[rVV10] rhombohedral InGeTe3 (space group R-3), isolated sheet, 2 layers: mean electron mass = 0.07 electron masses
[r2SCAN+D3(BJ)] monoclinic ordered ZrS1.75Se0.25 (space group Cm), isolated sheet, 1 layer: mean electron mass = 0.51 electron masses
[r²SCAN] orthorhombic AuRhGeSe4 (space group Imma) (remark: doubtful: the gap is so narrow that the bands may be inverted): mean electron mass = 0.25 electron masses
[r2SCAN+D3(BJ)] monoclinic WMo2S5Te (space group Cm), isolated sheet, 1 layer: mean electron mass = 0.50 electron masses
[PBEsol] rhombohedral ordered Zn0.5Cd0.5SnO3 (space group R3): mean electron mass = 0.17 electron masses
[r²SCAN] monoclinic Sr2YScAg2S2Se4 (space group C2/m): mean electron mass = 0.84 electron masses
[PBEsol] monoclinic YZnPO (space group C2/m) (remark: doubtful): mean electron mass = 0.73 electron masses
[PBEsol] orthorhombic ordered BiSbS1.5Se1.5 (space group Pmc21), isolated sheet, 2 layers: mean electron mass = 0.24 electron masses
[LAK] rhombohedral TaSe2H (space group R3m): mean electron mass = 0.57 electron masses
[rVV10] PbMnBr4 (space group P2/m) (remark: doubtful): mean electron mass = 2.06 electron masses
[BEEF-vdW] monoclinic ordered AgAlS0.5Se1.5 (space group C2): mean electron mass = 0.17 electron masses
[optB88-vdW] trigonal Hf2CN4 (space group P-3m1): mean electron mass = 1.04 electron masses
[vdW-DF3-opt2] orthorhombic TaVSe5 (space group Pmn21): mean electron mass = 1.13 electron masses
[r2SCAN+D3(BJ)] monoclinic Mo3S2Se4 (space group Cm) (remark: doubtful): mean electron mass = 0.64 electron masses
[PBEsol] SrCaMo2O8 (space group I-4): mean electron mass = 2.56 electron masses
[PBEsol] triclinic ordered AgZnAl0.5Ga0.5Se3 (space group P1) (remark: doubtful: the gap is so narrow that the bands may be inverted): mean electron mass = 0.07 electron masses
[LDA] Cs2Li2CdHgSe4 (space group C222): mean electron mass = 0.16 electron masses
[HSE06+D3(BJ)] monoclinic WMo2S6 (space group Cm) (remark: doubtful): mean electron mass = 0.52 electron masses
[r2SCAN+rVV10] monoclinic PdTeO3 (space group P21/m), isolated sheet, 1 layer: mean electron mass = 1.33 electron masses
[HSE12] tetragonal Zn2OS (space group I-42d): mean electron mass = 0.21 electron masses
[r2SCAN+SOC] monoclinic InAlGaP2As (space group C2) (remark: doubtful): mean electron mass = 0.22 electron masses
[PBEsol] orthorhombic TiSnGe2O8 (space group Immm): mean electron mass = 0.99 electron masses
[r²SCAN] monoclinic ordered Ga0.4Al0.6P0.2Sb0.6As0.2 (space group C2) (remark: doubtful): mean electron mass = 0.19 electron masses
[rVV10] monoclinic ordered GaSe0.25S0.75 (space group C2/m), isolated sheet, 1 layer: mean electron mass = 0.19 electron masses